TaNb5 [F-43m] by optB88-vdW => enthalpy of formation 0.17 eV per atom
Ca6HfS8 [Fm-3m] by GGA-PBEsol => enthalpy of formation -2.09 eV per atom
BaNbP2O8 [P-3m1] by BEEF-vdW (remark: doubtful: it includes the strain energy of another functional's geometry) => enthalpy of formation -2.60 eV per atom
ZrAlNb2C3 [Cm] by GGA-PBEsol => enthalpy of formation -0.38 eV per atom
Nb4VRu [Cmmm] by PET-OMAD-S (machine-learned potential) => enthalpy of formation -0.10 eV per atom
Fe4Ir4Mn4Al3Ga [P-43m] by r²SCAN => enthalpy of formation -0.42 eV per atom
Sc3RuRh2Ga3 [P-62m] by r2SCAN+SOC (remark: doubtful: it includes the strain energy of another functional's geometry) => enthalpy of formation -0.83 eV per atom
Bi3CuGeSe7 [P63] by MACE-MPA-0 (machine-learned potential) => enthalpy of formation -0.30 eV per atom
CoPd2Sb8 [P-1] by GGA-PBEsol => enthalpy of formation -0.16 eV per atom
AgSnCrSe3 [Cmcm] by r²SCAN => enthalpy of formation -0.49 eV per atom
ordered InP0.4As0.6 [C2] by r²SCAN => enthalpy of formation -0.38 eV per atom
PdAu2Sn4 [C2/m] by r²SCAN => enthalpy of formation -0.23 eV per atom
RuCu4Au4 [I4/mmm] by PET-OMat-S (machine-learned potential) (remark: doubtful: it relaxed to a cell whose proportions differ from the given one's by over 8%) => enthalpy of formation 0.12 eV per atom
InAl4P3Sb2 [R3m] by HSE => enthalpy of formation -0.42 eV per atom
Sc5HfN6 [C2/m] by PET-OMat-S (machine-learned potential) => enthalpy of formation -2.01 eV per atom
ordered Hf0.5Zr1.5Se3 [R3] by GGA-PBEsol => enthalpy of formation -1.37 eV per atom
ScZr4N4 [I4/m] by PET-MAD-S 1.6 (machine-learned potential) => enthalpy of formation -1.87 eV per atom
AlIn2Se3 [P1] by vdW-DF-C09 (remark: doubtful: it includes the strain energy of another functional's geometry) => enthalpy of formation -0.58 eV per atom
NaTaBr6 [C2/m] by vdW-DF-cx (remark: doubtful: it includes the strain energy of another functional's geometry) => enthalpy of formation -1.37 eV per atom
Cs4ZnCdSb2H2 [Pm] by r²SCAN => enthalpy of formation -0.44 eV per atom
CdSnWO6 [P42nm] by GAM (remark: doubtful: it includes the strain energy of another functional's geometry) => enthalpy of formation -1.43 eV per atom
AgAu3Sb4Te4 [Cm] by PET-OMat-S (machine-learned potential) (remark: doubtful: it relaxed to a cell whose proportions differ from the given one's by over 8%) => enthalpy of formation -0.04 eV per atom
Sc2SbSe [P-6m2] by GGA-PBEsol => enthalpy of formation -1.31 eV per atom
ordered Ba1.5Sr0.5Au3 [Amm2] by r²SCAN => enthalpy of formation -0.79 eV per atom
GeSb4Se4 [P-3m1] by r2SCAN+rVV10 => enthalpy of formation -0.18 eV per atom
SrLa3Zn2 [P4/mmm] by GGA-PBEsol => enthalpy of formation -0.13 eV per atom
CsYMnBr6 [P312] by GGA-PBEsol => enthalpy of formation -1.64 eV per atom
Hf8InGa3C4 [Imm2] by r²SCAN => enthalpy of formation -0.88 eV per atom
CoPd2PtSe6 [R-3] by r2SCAN+rVV10 => enthalpy of formation -0.26 eV per atom
Rh5Zn [P4/mmm] by r²SCAN => enthalpy of formation -0.10 eV per atom
Sn6SiO8 [F-43m] by r²SCAN => enthalpy of formation -1.70 eV per atom
ordered Zr0.75Ti0.25Pd3 [P-3m1] by GGA-PBEsol => enthalpy of formation -0.81 eV per atom